First-principles data

compound  case  method  remark  thermochemical onset at 0 K [eV]
gas-phase dissociative ionization e⁻ + Sc(vinyl)Cl2 → ScCl2 + C2H3⁺ + 2 e⁻  -  B2GP-PLYP-D3(BJ)//ωB97X-D3(BJ)  not checked against measurements  12.27
gas-phase dissociative ionization e⁻ + EtSH → CH3CHSH + H⁺ + 2 e⁻  parent molecule: ethanethiol  B2GP-PLYP-D3(BJ)//ωB97X-D3(BJ)  not checked against measurements  17.45
formation of the SiBr$_{2}$⁺/Br⁻ ion pair in electron collisions with free SiBr$_{3}$ molecules  -  CCSD(T)//ωB97X-D3(BJ)  not checked against measurements  8.11
dissociative electron attachment to gas-phase GeF$_{3}$Br yielding GeF$_{2}$Br⁻ + F  -  CCSD(T)//ωB97X-D3(BJ)  not checked against measurements  1.49
the gas-phase dissociative ionization e⁻ + Pb(OH)4 → Pb(OH)3⁺ + OH + 2 e⁻  -  ωB97M-V//ωB97X-D3(BJ)  not checked against measurements  11.20
gas-phase dissociative ionization e⁻ + Hacnac → acnac⁺ (rearranged) + H + 2 e⁻  parent molecule: 4-methylamino-3-penten-2-one, acnac: the neutral radical of the 4-methylamino-3-penten-2-onato ligand  r2SCAN-D4//ωB97X-D3(BJ)  -  10.06
reaction MoFCl$_{3}$(g) + e⁻ → MoCl$_{3}$⁺(g) + F(g) + 2e⁻  -  ωB97M-V//ωB97X-D3(BJ)  not checked against measurements  13.68
reaction AlF$_{2}$Br(g) + e⁻ → AlFBr⁺(g) + F(g) + 2e⁻  -  CCSD(T)//ωB97X-D3(BJ)  not checked against measurements  14.66
appearance of I⁺ from gaseous AlBrI$_{2}$ under electron impact (co-products: AlBrI + 2 e⁻)  -  CCSD(T)//ωB97X-D3(BJ)  not checked against measurements  13.60
the gas-phase dissociative ionization e⁻ + SiF4(NH3) → SiF3(NH3) + F⁺ + 2 e⁻  -  CCSD(T)//ωB97X-D3(BJ)  not checked against measurements  24.28
the gas-phase dissociative electron attachment e⁻ + CF3CF2CHF2 → CHF2CFCF3⁻ + F  parent molecule: 1,1,1,2,2,3,3-heptafluoropropane  r2SCAN-D4//ωB97X-D3(BJ)  not checked against measurements  2.65
appearance of Cl⁺ from gaseous CHFCl under electron impact (co-products: CHF + 2 e⁻)  -  ωB97M-V//ωB97X-D3(BJ)  not checked against measurements  16.41
the gas-phase dissociative ionization e⁻ + SnH3(NCO) → SnH3⁺ + NCO + 2 e⁻  -  CCSD(T)//ωB97X-D3(BJ)  not checked against measurements  11.56
formation of the As(OH)⁺/O⁻ ion pair in electron collisions with free AsO(OH) molecules  -  PBE0-D3(BJ)//ωB97X-D3(BJ)  not checked against measurements  12.51
gas-phase dissociative electron attachment e⁻ + TaEt → Ta + C2H5⁻  -  CCSD(T)//ωB97X-D3(BJ)  not checked against measurements; an atom's spin-orbit lowering may be too small  2.51
appearance of Ti⁺ from gas-phase TiBr under electron impact (co-products: Br + 2 e⁻)  -  PBE0-D3(BJ)//ωB97X-D3(BJ)  not checked against measurements; includes a large, rough spin-orbit shift  10.49
appearance of Si⁺ from gas-phase SiI under electron impact (co-products: I + 2 e⁻)  -  PBE0-D3(BJ)//ωB97X-D3(BJ)  not checked against measurements  11.33
gas-phase dissociative ionization e⁻ + Y(vinyl)Cl2 → Y(vinyl)Cl⁺ + Cl + 2 e⁻  -  B2GP-PLYP-D3(BJ)//ωB97X-D3(BJ)  not checked against measurements  11.34
gas-phase DEA reaction FeF$_{3}$ + e⁻ → FeF$_{2}$ + F⁻  -  PBE0-D3(BJ)//ωB97X-D3(BJ)  not checked against measurements  0.22
the gas-phase ion-pair formation e⁻ + Ga(OiPr) → Ga⁺ + OiPr⁻ + e⁻  -  r2SCAN-D4//ωB97X-D3(BJ)  not checked against measurements  8.52
gas-phase dissociative electron attachment e⁻ + Ge(OMe)4 → Ge(OMe)3 + OCH3⁻  -  PBE0-D3(BJ)//ωB97X-D3(BJ)  not checked against measurements  2.24
ionizing electron–P(NH$_{2}$)$_{3}$ collision in the gas phase that yields the P(NH$_{2}$)$_{2}$ cation, a neutral NH$_{2}$ fragment and 2 free electrons  -  r2SCAN-D4//ωB97X-D3(BJ)  not checked against measurements  9.37
the gas-phase dissociative ionization e⁻ + SiMe3I → SiMe3⁺ + I + 2 e⁻  -  PBE0-D3(BJ)//ωB97X-D3(BJ)  not checked against measurements  9.73
gas-phase dissociative ionization e⁻ + Ni(dmamp)2 → Ni(dmamp)⁺ + dmamp + 2 e⁻  dmamp: 1-dimethylamino-2-methyl-2-propoxo  PBE0-D3(BJ)//ωB97X-D3(BJ)  not checked against measurements  10.46